Simulation summary

compound & symmetry & system & method & remark & result \\
\hline
Al$_{3}$Co$_{2}$Fe(101) surface & #123 & film 10.7 angstroms in thickness & r2SCAN & - & net spin moment 0.59 Bohr magnetons per atom \\
AgAlO$_{4}$Zn$_{2}$ & #121 & Pb atom occupying an Al lattice site, on 1 of 4 sublattice sites & SevenNet-0 (machine-learned potential) & - & ΔE$_{sub}$ 6.14 eV \\
BaSrZr2O6 & Imm2 & - & PBEsol & - & maximum zone-centre vibrational frequency of the computational cell 784.3 cm-1; enthalpy of mixing ΔH$_{mix}$ from the Imma end members SrZrO$_{3}$ and BaZrO$_{3}$ 7.715 meV atom⁻¹ \\
LaOH & F-43m & neutral Li interstitial, 24-atom cell & PBEsol+D3 & - & calculated widest DOS gap near the Fermi level E$_{F}$ 2.611 eV; calculated gap between the highest occupied and lowest unoccupied levels 0.000 eV \\
AgCdCuGeSe$_{4}$ & #5 & - & MACE-MPA-0 (machine-learned potential) & - & cell volume per atom 25.6 A^3/atom \\
HfN$_{4}$Sc$_{4}$ & #166 & neutral N monovacancy (next to 3 Hf and 3 Sc), 36-atom simulation cell, with respect to the elemental phases & PET-OMAD-S (machine-learned potential) & - & E$_{f}$ 4.32 eV \\
Ni2Ge & P-62m & neutral Ni vacancy (12-fold site), 27-atom cell & r2SCAN & - & electronic density of states near the Fermi level (within about 0.4 eV) 0.441 states/eV per atom \\
B$_{3}$KO$_{6}$Zn & #2 & neutral O monovacancy (site 6 of 6), 44-atom simulation cell, with respect to the elemental phases & HSE06 & - & E$_{f}$ 6.11 eV \\
GaMgS$_{4}$Sc & #74 & - & HSE06 & - & a 7.335 angstrom; lattice parameter b 7.370 angstrom; c-axis length 10.42 angstrom \\
Au$_{3}$Sb$_{2}$(010) surface & #55 & film 8.4 angstroms in thickness & r2SCAN & - & WF 4.68 eV \\
Bi2Se3O10 & C2/c & P substituting for O (site 4 of 5), 1 in 20 & PBEsol & - & total spin moment m$_{s}$ of the cell 1 μ_B; largest local spin magnetic moment μ$_{spin}$ 0.442 μ_B \\
orthorhombic Cu2GeSe3 & Imm2 & Si substituting for Se (next to 2 Cu and 2 Ge), 1 in 15 & PET-OMAD-S (machine-learned potential) & - & ΔE$_{sub}$ 1.03 eV \\
CaO$_{2}$Zn & #62 & Lu atom occupying a Ca lattice site, on 1 of 8 sublattice sites & r2SCAN & - & ΔE$_{sub}$ 0.17 eV \\
Bi$_{4}$Se$_{7}$Si & #164 & Ge atom occupying a Bi lattice site (site 1 of 2), on 1 of 12 sublattice sites & r2SCAN+rVV10 & - & ΔE$_{sub}$ 0.57 eV \\
InPt$_{6}$W & #123 & Cd atom occupying an In lattice site, on 1 of 4 sublattice sites & HSE06 & - & ΔE$_{sub}$ 0.19 eV \\
AgAl$_{2}$Co(100) surface & #119 & film 11.0 angstroms in thickness & r2SCAN & - & WF 4.05 eV \\
SrSi2-type barium silicide & - & Ti atom occupying a Ba lattice site, on 1 of 8 sublattice sites & SOGGA11 & - & total spin moment m$_{s}$ of the cell 2 μ_B; largest local spin magnetic moment μ$_{spin}$ 1.210 μ_B \\
As$_{2}$Cd$_{2}$Ra & #164 & - & TM & doubtful: it includes the strain energy of another functional's geometry & formation energy from the elements -0.57 eV/atom \\
La2CuZn4Ga3 & C222 & Li substituting for Zn (site 3 of 3), 1 in 12 & PBEsol & - & ΔE$_{sub}$ 0.56 eV \\
Al$_{5}$Fe(001) surface & #51 & film 13.9 angstroms in thickness & OFR2 & doubtful: it includes the strain energy of another functional's geometry & specific surface energy 1.34 J m-2 \\
Cu2CrS4 & P-42m & - & rVV10 & - & a 5.281 angstrom; c-axis length 5.137 angstrom; ρ$_{calc}$ 3.562 g/cm^3; mean NN distance 2.192 angstrom; average bond length from Cu to its 4 closest atoms 2.285 angstrom \\
Ti3Sn & Pm-3m & Be substituting for Sn, 1 in 8 & PET-MAD-S 1.6 (machine-learned potential) & - & ΔE$_{sub}$ 1.30 eV \\
Ru10CuRh5Pt4 & P3m1 & far pair & r2SCAN+rVV10 & - & electronic density of states near the Fermi level (within about 0.4 eV) 1.081 states/eV per atom \\
CaCoIrSi$_{2}$(100) surface & #119 & film 7.9 angstroms in thickness & LDA & doubtful: it includes the strain energy of another functional's geometry & specific surface energy 2.08 J m-2 \\